Simulation summary

compound; symmetry; method; remark; result
barium nickel niobium oxide Ba2NiNbO6; Fm-3m; r2SCAN+U; -; cell volume per atom 13.1 A^3/atom
YPO4·H2O; P32; r2SCAN+rVV10; -; total magnetic moment per atom 0.00 μ_B/atom
yttrium oxide bromide (YOBr); R-3m; r²SCAN; -; cell volume per atom 21.5 A^3/atom
α-manganese(IV) fluoride; -; r²SCAN; -; "volumetric mass density 3.62 g/cm3; energy relative to competing phases -109 meV atom⁻¹; atomization energy per atom 3.92 eV/atom"
manganese tin oxide MnSnO4; P21/c; r2SCAN+U; -; ΔEf -1.86 eV/atom
Pb(BF4)2; C2; r2SCAN+rVV10; -; ΔEf -2.99 eV/atom
magnesium nickel oxide Mg3Ni2O6; C2; r²SCAN; -; total magnetic moment per atom 0.00 μ_B/atom
cesium copper gold selenide CsCu2AuSe2; C2/m; GGA-PBE; -; cell volume per atom 32.1 A^3/atom
calcium cadmium silicide Ca3Cd4Si2; Imm2; r²SCAN; -; cell volume per atom 23.5 A^3/atom
pyrochlore Y2V2O7; -; r²SCAN; -; cell volume per atom 11.3 A^3/atom
PrCo4B4; P42/n; GGA-PBE; 4f moments left out; total magnetic moment per atom 0.00 μ_B/atom
silver chloride AgCl3; P-421m; GGA-PBE; -; cell volume per atom 33.5 A^3/atom
lutetium chromium oxide Lu7Cr5O18; P21/m; r2SCAN+U; -; theoretical energy band gap 3.05 eV
cesium nickel fluoride CsNiF6; R-3; r2SCAN+U; -; theoretical energy band gap 0.00 eV
titanium beryllium boride Ti4BeB; P4/nbm; r²SCAN; -; total magnetic moment per atom 0.00 μ_B/atom
GdCuAl intermetallic; P-62m; r²SCAN; -; "volumetric mass density 7.11 g/cm3; energy relative to competing phases -34 meV atom⁻¹; atomization energy per atom 4.28 eV/atom; electronic density of states at the Fermi level N(EF) 0.51 per eV per atom"
Zn3Se3·8H2O; P21; r2SCAN+rVV10; -; "volumetric mass density 2.94 g/cm3; energy relative to competing phases 22 meV atom⁻¹; atomization energy per atom 3.44 eV/atom"
yttrium cobalt boride YCo4B4; P42/n; r²SCAN; -; bulk modulus K 233 GPa
lead titanium rhenium oxide Pb2TiReO6; C2/m; r2SCAN+U; -; "max. atomic moment 1.25 Bohr magnetons; magnetization 0.00 T; energy by which FM order is favored over the best competing order -140 meV per magnetic atom"
MnVSe2; Pnnm; r²SCAN; -; total magnetic moment per atom 0.00 μ_B/atom
Gd4BiO4Br; Cmmm; r2SCAN+rVV10; -; cell volume per atom 19.5 A^3/atom
potassium tricyanomethide (KC4N3); R3m; HSE; -; theoretical Eg^dir 3.43 eV
NaCoCrF6; R3; GGA-PBE; -; cell volume per atom 13.0 A^3/atom
LaCuAu intermetallic; P63/mmc; r²SCAN; -; cell volume per atom 22.6 A^3/atom